{"formula": "triclinic TaNbAsP", "sg": "P1, no. 1", "case": "Ge replacing P (Ge_P) (next to 2 Nb and 4 Ta), 1 of 12 replaced", "xc": "DFT-r2SCAN", "lattice parameter along the a axis [angstrom]": 3.392, "b lattice parameter [angstrom]": 3.402, "cell length c [angstrom]": 17.55, "mean distance between the dopant and its 6 nearest neighbours [angstrom]": 2.611, "lattice volume change on a per-atom basis [%]": 0.478}
{"formula": "tetragonal CrTaC2 (110)", "sg": "P4/mmm, no. 123", "case": "d_slab = 6.5 Å", "xc": "DFT-PBEsol", "average nearest-neighbour interatomic distance [angstrom]": 2.067, "slab thickness between the outermost nuclei [angstrom]": 4.411, "closest atom–atom distance [angstrom]": 1.917}
{"formula": "La3GeS2", "sg": "Immm", "xc": "r²SCAN+rVV10", "enthalpy of formation [eV atom⁻¹]": -2.06}
{"formula": "monoclinic Sc6N5", "sg": "C2/m, no. 12", "case": "neutral missing N atom (V_N) (site 1 of 3), scandium-rich, 33 atoms/cell", "xc": "vdW-DF3-opt2", "remark": "doubtful: it includes the strain energy of another functional's geometry", "energy of formation [eV]": 0.29}
{"formula": "tetragonal Sr4Bi2O", "sg": "I4/mmm, no. 139", "xc": "PBEsol+D3(BJ)", "electron band mass [mₑ]": 0.08}
{"formula": "hexagonal HfMoN2", "sg": "P-6m2, no. 187", "xc": "DFT-HSE06", "bulk elastic modulus [GPa]": 262}
{"formula": "Sc2Ga2AlN5", "sg": "C2/m", "xc": "OFR2", "calculated max. energy gap near E_F [eV]": 1.686, "calculated HOMO-LUMO gap [eV]": 1.686}
{"formula": "CsRb2MgBr5", "sg": "Immm", "xc": "DFT (LDA)", "remark": "doubtful: it includes the strain energy of another functional's geometry", "enthalpy of formation [eV atom⁻¹]": -1.94}
{"formula": "Y2Cr2CSi2", "sg": "C2/m", "case": "Sb substituting for Si, 1 in 8", "xc": "DFT-r2SCAN", "lattice parameter along the a axis [angstrom]": 10.62, "b lattice parameter [angstrom]": 3.749, "cell length c [angstrom]": 7.022, "mean distance between the dopant and its 4 nearest neighbours [angstrom]": 2.617, "lattice volume change on a per-atom basis [%]": 2.300}
{"formula": "monoclinic BiSb3Se4Te2", "sg": "Cm, no. 8", "case": "S replacing Se (S_Se) (site 2 of 4), 1 of 12 replaced", "xc": "rVV10", "calculated max. energy gap near E_F [eV]": 0.249, "calculated HOMO-LUMO gap [eV]": 0.249}
{"formula": "chalcopyrite AgInSe2 (110)", "sg": "I-42d, no. 122", "case": "d_slab = 6.4 Å", "xc": "SCAN", "E_vac − E_VBM [eV]": 5.89}
{"formula": "trigonal BaRuV2O8", "sg": "P-3m1, no. 164", "xc": "DFT-PBEsol", "min. optical phonon freq. at Γ (imag. as negative) [1/cm]": 36.23}
{"formula": "tetragonal LaYBi", "sg": "I4/mmm, no. 139", "xc": "DFT-r2SCAN", "lattice parameter along the a axis [angstrom]": 4.547, "cell length c [angstrom]": 18.04, "ρ [g cm⁻³]": 7.781, "average nearest-neighbour interatomic distance [angstrom]": 3.176, "closest atom–atom distance [angstrom]": 3.156}
{"formula": "Hf3NbAl2C2", "sg": "P3m1", "case": "(11-20) surface, 6.4 Å film", "xc": "HISS", "remark": "doubtful: it includes the strain energy of another functional's geometry", "surface energy σ [J m⁻²]": 2.57}
{"formula": "tetragonal WRu2 (001)", "sg": "I41/amd, no. 141", "case": "d_slab = 5.9 Å", "xc": "DFT-r2SCAN", "DOS near E_F (about ±0.2 eV) [states/eV per atom]": 1.117}
{"formula": "tetragonal Ti3FeRh2 (101)", "sg": "P4/mmm, no. 123", "case": "d_slab = 5.6 Å", "xc": "HISS", "calculated band gap [eV]": 0.00}